Simulation summary

Crystal & Case & Theory & Remark & Result \\
\hline
amorphous Ga-Zn mixed oxide with a molar Ga-to-Zn ratio of 2:1 & O atom (bonded to 2 Ga and 1 Zn at 1.84 to 1.85 Å), defect-free, quenched sample 8 & r2SCAN with semicore states & such values missed their lab check; a learned potential made the glass & ¹⁷O NMR quadrupolar coupling parameter C_Q 5.18 MHz \\
amorphous In-Zn oxide (In:Zn = 1:2) & O atom (bonded to 2 In and 2 Zn; 3.86 Å from the defect) at an O vacancy (charge +2; the missing O was bonded to 1 In and 3 Zn; nearest metals Zn at 2.5 Å, In at 2.8 Å, Zn at 2.9 Å, Zn at 3.0 Å and Zn at 3.1 Å) & r²SCAN & such values missed their lab check; a learned potential made the glass & ¹⁷O NMR quadrupolar coupling parameter C_Q -2.45 MHz; η (EFG) 0.36 \\
amorphous Ga-Zn mixed oxide with a molar Ga-to-Zn ratio of 1:1 & O atom (bonded to 2 Ga; 1.59 Å from the defect) at interstitial H (charge -1; as a hydroxyl; nearest metals Zn at 2.5 Å, Ga at 2.5 Å, Zn at 2.5 Å, Ga at 2.6 Å and Ga at 3.0 Å) & LAK on r2SCAN geometries & such values missed their lab check; a learned potential made the glass; metals trap two of the electrons; includes a lasting rearrangement of the glass & ¹⁷O NMR quadrupolar coupling parameter C_Q -4.88 MHz \\
amorphous In-Ga-Zn oxide (In:Ga:Zn = 3:2:1) & O atom (bonded to 1 Ga and 3 Zn; 2.73 Å from the defect) at an O vacancy (charge +2; the missing O was bonded to 1 In, 1 Ga and 2 Zn; nearest metals In at 2.2 Å, Zn at 2.3 Å, Ga at 2.5 Å, Zn at 2.6 Å and In at 3.6 Å) & LAK on r2SCAN geometries & such values missed their lab check; a learned potential made the glass; includes a lasting rearrangement of the glass & ¹⁷O NMR quadrupolar coupling parameter C_Q 2.72 MHz \\
amorphous Ga-Zn mixed oxide with a molar Ga-to-Zn ratio of 5:1 & O atom (bonded to 2 Ga and 1 Zn; 3.59 Å from the defect) at interstitial H (charge -1; as H on metal; nearest metals Zn at 1.7 Å, Ga at 1.7 Å, Zn at 2.8 Å, Ga at 3.1 Å and Ga at 3.1 Å) & LAK on r2SCAN geometries & such values missed their lab check; a learned potential made the glass; usually not the lowest form at this charge & ¹⁷O NMR quadrupolar coupling parameter C_Q 4.89 MHz \\
amorphous In-Ga-Zn-O (In:Ga:Zn = 1:3:6) & O atom (bonded to 2 Ga and 2 Zn; 3.17 Å from the defect) at an O vacancy holding one H (charge +1; as H on metal; the missing O was bonded to 2 Ga and 1 Zn; nearest metals Ga at 1.8 Å, Ga at 1.8 Å, Zn at 2.6 Å, Zn at 3.2 Å and Ga at 3.4 Å) & r²SCAN & such values missed their lab check; a learned potential made the glass & ¹⁷O NMR quadrupolar coupling parameter C_Q 2.30 MHz; η (EFG) 0.62 \\
amorphous In-Ga-Zn-O (In:Ga:Zn = 2:1:3) & O atom (bonded to 2 In and 2 Zn at 1.95 to 2.24 Å), defect-free, quenched sample 3 & LAK on r2SCAN geometries & such values missed their lab check; a learned potential made the glass & ¹⁷O NMR quadrupolar coupling parameter C_Q 2.06 MHz \\
amorphous In-Ga-Zn-O (In:Ga:Zn = 1:1:4) & O atom (bonded to 1 In, 1 Ga and 2 Zn at 1.86 to 2.25 Å), defect-free, quenched sample 5 & r2SCAN with semicore states & such values missed their lab check; a learned potential made the glass; the sign means little, as η is near 1 & ¹⁷O NMR quadrupolar coupling parameter C_Q 1.61 MHz \\
amorphous In-Zn mixed oxide with a molar In-to-Zn ratio of 2:1 & O atom (bonded to 3 In and 1 Zn at 2.12 to 2.27 Å), defect-free, quenched sample 7 & LAK on r2SCAN geometries & such values missed their lab check; a learned potential made the glass & ¹⁷O NMR quadrupolar coupling parameter C_Q -2.61 MHz \\
amorphous In-Ga-Zn-O (In:Ga:Zn = 1:4:1) & O atom (neighbours Ga at 1.85 Å (which has 5 O), Ga at 1.85 Å (5 O), In at 2.07 Å (5 O); 3.45 Å from the defect) at interstitial H (charge -1; as H on metal; nearest metals In at 1.8 Å, Ga at 2.2 Å, Ga at 2.5 Å, Ga at 2.7 Å and In at 2.8 Å) & HSE06 on r2SCAN geometries & such values missed their lab check; a learned potential made the glass; usually not the lowest form at this charge; includes a lasting rearrangement of the glass & ¹⁷O NMR quadrupolar coupling parameter C_Q 4.87 MHz; η (EFG) 0.62 \\
amorphous In-Ga oxide (In:Ga = 1:1) & O atom (bonded to 2 In and 1 Ga; 3.96 Å from the defect) at an O vacancy with one H 3.4 Å away (charge -1; as H on metal; the missing O was bonded to 3 In and 1 Ga; the metals nearest to the vacant site are In at 1.5 Å, In at 2.0 Å, Ga at 2.2 Å, In at 3.3 Å and Ga at 3.6 Å) & LAK on r2SCAN geometries & such values missed their lab check; a learned potential made the glass; metals trap two of the electrons, and in HSE06 such forms are almost never as stable as charge +1 & ¹⁷O NMR quadrupolar coupling parameter C_Q 4.73 MHz \\
amorphous In-Ga mixed oxide with a molar In-to-Ga ratio of 2:1 & O atom (bonded to 3 In and 1 Ga; 3.65 Å from the defect) at an O vacancy holding one H (charge +1; as H on metal; the missing O was bonded to 4 In; nearest metals In at 2.0 Å, In at 2.3 Å, In at 2.4 Å, In at 2.5 Å and In at 3.3 Å) & r²SCAN & such values missed their lab check; a learned potential made the glass; includes a lasting rearrangement of the glass & ¹⁷O NMR quadrupolar coupling parameter C_Q -2.51 MHz; η (EFG) 0.35 \\
amorphous In-Zn mixed oxide with a molar In-to-Zn ratio of 1:5 & O atom (bonded to 2 In and 1 Zn; to 3 In and 1 Zn without the defect; 3.02 Å from the defect) at an O vacancy (charge 0; the missing O was bonded to 1 In and 3 Zn; nearest metals Zn at 1.6 Å, Zn at 2.1 Å, Zn at 2.3 Å, In at 2.6 Å and Zn at 3.3 Å) & LAK on r2SCAN geometries & such values missed their lab check; a learned potential made the glass & ¹⁷O NMR quadrupolar coupling parameter C_Q 3.69 MHz \\
amorphous In-Ga-Zn-O (In:Ga:Zn = 1:2:1) & O atom (bonded to 1 In and 2 Ga; 2.89 Å from the defect) at an O vacancy holding one H (charge +1; as H on metal; the missing O was bonded to 1 In, 1 Ga and 1 Zn; nearest metals Ga at 1.8 Å, Zn at 2.3 Å, In at 2.6 Å, Ga at 3.2 Å and Zn at 3.3 Å) & LAK on r2SCAN geometries & such values missed their lab check; a learned potential made the glass & ¹⁷O NMR quadrupolar coupling parameter C_Q 5.67 MHz \\
amorphous In-Ga mixed oxide with a molar In-to-Ga ratio of 1:5 & O atom (bonded to 3 Ga at 1.85 to 1.93 Å) (the higher in coupling of 2 such), defect-free, quenched sample 3 & LAK on r2SCAN geometries & such values missed their lab check; a learned potential made the glass & ¹⁷O NMR quadrupolar coupling parameter C_Q 6.35 MHz \\
amorphous In-Ga-Zn oxide (In:Ga:Zn = 2:1:1) & O atom (bonded to 1 Ga and 2 Zn; to 2 Ga and 2 Zn without the defect; 2.79 Å from the defect) at an O vacancy (charge 0; the missing O was bonded to 1 In, 2 Ga and 1 Zn; nearest metals Ga at 1.6 Å, Ga at 1.6 Å, In at 2.2 Å, Zn at 2.4 Å and In at 3.7 Å) & r²SCAN & such values missed their lab check; a learned potential made the glass & ¹⁷O NMR quadrupolar coupling parameter C_Q -3.57 MHz; η (EFG) 0.34 \\
amorphous In-Ga mixed oxide with a molar In-to-Ga ratio of 1:2 & O atom (bonded to 1 In and 3 Ga at 1.88 to 2.53 Å), defect-free, quenched sample 8 & LAK on r2SCAN geometries & such values missed their lab check; a learned potential made the glass & ¹⁷O NMR quadrupolar coupling parameter C_Q 3.27 MHz \\
amorphous In-Ga-Zn oxide (In:Ga:Zn = 2:3:1) & O atom (bonded to 2 In, 1 Ga and 1 Zn at 1.93 to 2.21 Å), defect-free, quenched sample 5 & r2SCAN with semicore states & such values missed their lab check; a learned potential made the glass & ¹⁷O NMR quadrupolar coupling parameter C_Q -2.11 MHz \\
amorphous In-Ga-Zn-O (In:Ga:Zn = 4:1:1) & O atom (bonded to 4 In; 3.13 Å from the defect) at an O vacancy holding one H (charge +1; as H on metal; the missing O was bonded to 4 In; nearest metals In at 2.1 Å, In at 2.2 Å, In at 2.3 Å, In at 2.8 Å and In at 3.8 Å) & HSE06 on r2SCAN geometries & such values missed their lab check; a learned potential made the glass; the sign means little, as η is near 1 & ¹⁷O NMR quadrupolar coupling parameter C_Q -2.79 MHz \\
amorphous In-Ga-Zn-O (In:Ga:Zn = 1:3:2) & O atom (bonded to 1 In, 1 Ga and 1 Zn; 1.61 Å from the defect) at interstitial H (charge -1; as a hydroxyl; nearest metals Ga at 2.5 Å, Zn at 2.5 Å, Zn at 2.6 Å, Ga at 2.7 Å and In at 2.9 Å) & r²SCAN & such values missed their lab check; a learned potential made the glass; metals trap two of the electrons, and in HSE06 such forms are almost never as stable as charge +1; includes a lasting rearrangement of the glass & ¹⁷O NMR quadrupolar coupling parameter C_Q 3.76 MHz; η (EFG) 0.44 \\
InGaZnO$_4$ in the amorphous phase & O atom (bonded to 2 Ga and 1 Zn; 2.76 Å from the defect) at an O vacancy holding one H (charge -1; as H on metal; the missing O was bonded to 2 Ga and 1 Zn; nearest metals Ga at 1.5 Å, Ga at 1.5 Å, Zn at 2.0 Å, Zn at 3.8 Å and In at 3.8 Å) & r²SCAN & such values missed their lab check; a learned potential made the glass; metals trap two of the electrons, and in HSE06 such forms are almost never as stable as charge +1 & ¹⁷O NMR quadrupolar coupling parameter C_Q 5.41 MHz; η (EFG) 0.60 \\
amorphous In-Ga-Zn-O (In:Ga:Zn = 10:1:1) & O atom (bonded to 4 In; 3.77 Å from the defect) (the lower in coupling of 2 such) at an O vacancy with one H 3.3 Å away (charge -1; as H on metal; the missing O was bonded to 2 Ga and 1 Zn; the metals nearest to the vacant site are Ga at 1.6 Å, In at 2.0 Å, Ga at 2.2 Å, Zn at 3.3 Å and In at 3.7 Å) & HSE06 on r2SCAN geometries & such values missed their lab check; a learned potential made the glass; it may ionize in a larger cell; metals trap two of the electrons, and in HSE06 such forms are almost never as stable as charge +1; includes a lasting rearrangement of the glass & ¹⁷O NMR quadrupolar coupling parameter C_Q -3.00 MHz \\
amorphous Ga-Zn mixed oxide with a molar Ga-to-Zn ratio of 1:5 & O atom (bonded to 1 Ga and 2 Zn at 1.80 to 1.90 Å), defect-free, quenched sample 3 & r2SCAN with semicore states & such values missed their lab check; a learned potential made the glass & ¹⁷O NMR quadrupolar coupling parameter C_Q 4.52 MHz \\
amorphous In-Ga-Zn-O (In:Ga:Zn = 1:1:2) & O atom (neighbours Ga at 1.83 Å (which has 4 O), Zn at 1.91 Å (4 O), In at 2.31 Å (6 O); 2.6 Å from the defect) at interstitial H (charge -1; as H on metal; nearest metals Zn at 1.6 Å, Zn at 1.9 Å, Ga at 2.5 Å, Zn at 2.6 Å and Ga at 3.0 Å) & HSE06 on r2SCAN geometries & such values missed their lab check; a learned potential made the glass; usually not the lowest form at this charge & ¹⁷O NMR quadrupolar coupling parameter C_Q -5.42 MHz; η (EFG) 0.84 \\